Simulation summary

SrY$_{2}$O$_{4}$ (#227), mobile electrons
functional: r2SCAN+SOC
Seebeck coefficient S at T = 900 K and doping concentration 1e+18 cm⁻³: -554 μV K⁻¹
Seebeck coefficient S at T = 900 K and doping concentration 1e+19 cm⁻³: -359 μV K⁻¹
Seebeck coefficient S at T = 900 K and doping concentration 1e+20 cm⁻³: -183 μV K⁻¹
Seebeck coefficient S at T = 900 K and doping concentration 1e+21 cm⁻³: -97 μV K⁻¹

HfW$_{2}$O$_{8}$ (#164), hole transport
functional: r2SCAN+SOC
Seebeck coefficient S at T = 900 K and doping concentration 1e+18 cm⁻³: 884 μV K⁻¹
Seebeck coefficient S at T = 900 K and doping concentration 1e+19 cm⁻³: 686 μV K⁻¹
Seebeck coefficient S at T = 900 K and doping concentration 1e+20 cm⁻³: 488 μV K⁻¹
Seebeck coefficient S at T = 900 K and doping concentration 1e+21 cm⁻³: 290 μV K⁻¹

Al$_{2}$BiAs (#122), mobile electrons
functional: HSE06+SOC
Seebeck coefficient S at T = 900 K and doping concentration 1e+18 cm⁻³: -584 μV K⁻¹
Seebeck coefficient S at T = 900 K and doping concentration 1e+19 cm⁻³: -395 μV K⁻¹
Seebeck coefficient S at T = 900 K and doping concentration 1e+20 cm⁻³: -230 μV K⁻¹
Seebeck coefficient S at T = 900 K and doping concentration 1e+21 cm⁻³: -109 μV K⁻¹

BiScS$_{3}$ (#161), mobile electrons
functional: r2SCAN+SOC
remark: The undoped crystal's own electrons and holes change the coefficient by 10 μV/K or more up to 10¹⁸ per cm³ at 900 K, and the second set's often at heavier doping and lower temperature too. Those values hang on the gap, and on giving electrons and holes the same relaxation time. r2SCAN usually makes a gap too narrow. HSE06 gives these bands a gap of 1.61 eV
Seebeck coefficient S at T = 900 K and doping concentration 1e+18 cm⁻³: -626 μV K⁻¹
Seebeck coefficient S at T = 900 K and doping concentration 1e+19 cm⁻³: -473 μV K⁻¹
Seebeck coefficient S at T = 900 K and doping concentration 1e+20 cm⁻³: -278 μV K⁻¹
Seebeck coefficient S at T = 900 K and doping concentration 1e+21 cm⁻³: -101 μV K⁻¹

BiInSe$_{2}$ (#12), mobile electrons
functional: r2SCAN+SOC
remark: The undoped crystal's own electrons and holes change the coefficient by 10 μV/K or more up to 10²⁰ per cm³ at 300 K, up to 10²⁰ at 600 K and up to 10²⁰ at 900 K, and the second set's often at heavier doping and lower temperature too. Those values, of which some even have their sign reversed, hang on the overlap, and on giving electrons and holes the same relaxation time. r2SCAN can close a real gap. HSE06 gives these bands no gap
Seebeck coefficient S at T = 900 K and doping concentration 1e+18 cm⁻³: 23 μV K⁻¹
Seebeck coefficient S at T = 900 K and doping concentration 1e+19 cm⁻³: 21 μV K⁻¹
Seebeck coefficient S at T = 900 K and doping concentration 1e+20 cm⁻³: 0 μV K⁻¹
Seebeck coefficient S at T = 900 K and doping concentration 1e+21 cm⁻³: -48 μV K⁻¹

γ′-GaSe (R-3m), electrons
functional: r2SCAN+SOC
Seebeck coefficient S at T = 900 K and doping concentration 1e+18 cm⁻³: -587 μV K⁻¹
Seebeck coefficient S at T = 900 K and doping concentration 1e+19 cm⁻³: -394 μV K⁻¹
Seebeck coefficient S at T = 900 K and doping concentration 1e+20 cm⁻³: -226 μV K⁻¹
Seebeck coefficient S at T = 900 K and doping concentration 1e+21 cm⁻³: -106 μV K⁻¹

Zn$_{2}$TaN$_{3}$ (#36), mobile electrons
functional: r2SCAN+SOC
Seebeck coefficient S at T = 900 K and doping concentration 1e+18 cm⁻³: -650 μV K⁻¹
Seebeck coefficient S at T = 900 K and doping concentration 1e+19 cm⁻³: -453 μV K⁻¹
Seebeck coefficient S at T = 900 K and doping concentration 1e+20 cm⁻³: -264 μV K⁻¹
Seebeck coefficient S at T = 900 K and doping concentration 1e+21 cm⁻³: -125 μV K⁻¹

Sr$_{3}$As$_{2}$ (#62), hole transport
functional: r2SCAN+SOC
remark: The undoped crystal's own electrons and holes change the coefficient by 10 μV/K or more up to 10¹⁸ per cm³ at 900 K, and the second set's often at heavier doping and lower temperature too. Those values hang on the gap, and on giving electrons and holes the same relaxation time. r2SCAN usually makes a gap too narrow. HSE06 gives these bands a gap of 1.38 eV
Seebeck coefficient S at T = 900 K and doping concentration 1e+18 cm⁻³: 676 μV K⁻¹
Seebeck coefficient S at T = 900 K and doping concentration 1e+19 cm⁻³: 498 μV K⁻¹
Seebeck coefficient S at T = 900 K and doping concentration 1e+20 cm⁻³: 305 μV K⁻¹
Seebeck coefficient S at T = 900 K and doping concentration 1e+21 cm⁻³: 135 μV K⁻¹

6R-CaGe$_{2}$ (#166), hole transport
functional: HSE06+SOC
Seebeck coefficient S at T = 900 K and doping concentration 1e+18 cm⁻³: -74 μV K⁻¹
Seebeck coefficient S at T = 900 K and doping concentration 1e+19 cm⁻³: -73 μV K⁻¹
Seebeck coefficient S at T = 900 K and doping concentration 1e+20 cm⁻³: -61 μV K⁻¹

LiAsF$_{6}$·3H$_{2}$O (#186), mobile electrons
functional: r2SCAN+SOC
Seebeck coefficient S at T = 900 K and doping concentration 1e+18 cm⁻³: -633 μV K⁻¹
Seebeck coefficient S at T = 900 K and doping concentration 1e+19 cm⁻³: -435 μV K⁻¹
Seebeck coefficient S at T = 900 K and doping concentration 1e+20 cm⁻³: -241 μV K⁻¹
Seebeck coefficient S at T = 900 K and doping concentration 1e+21 cm⁻³: -73 μV K⁻¹

ZrGe$_{2}$F$_{8}$ (#12), mobile electrons
functional: r2SCAN+SOC
Seebeck coefficient S at T = 900 K and doping concentration 1e+18 cm⁻³: -812 μV K⁻¹
Seebeck coefficient S at T = 900 K and doping concentration 1e+19 cm⁻³: -614 μV K⁻¹
Seebeck coefficient S at T = 900 K and doping concentration 1e+20 cm⁻³: -415 μV K⁻¹
Seebeck coefficient S at T = 900 K and doping concentration 1e+21 cm⁻³: -217 μV K⁻¹

BeGeAsP (#9), hole transport
functional: r2SCAN+SOC
remark: The undoped crystal's own electrons and holes change the coefficient by 10 μV/K or more up to 10¹⁸ per cm³ at 900 K, and the second set's often at heavier doping and lower temperature too. Those values hang on the gap, and on giving electrons and holes the same relaxation time. r2SCAN usually makes a gap too narrow. HSE06 gives these bands a gap of 1.33 eV
Seebeck coefficient S at T = 900 K and doping concentration 1e+18 cm⁻³: 579 μV K⁻¹
Seebeck coefficient S at T = 900 K and doping concentration 1e+19 cm⁻³: 432 μV K⁻¹
Seebeck coefficient S at T = 900 K and doping concentration 1e+20 cm⁻³: 248 μV K⁻¹
Seebeck coefficient S at T = 900 K and doping concentration 1e+21 cm⁻³: 103 μV K⁻¹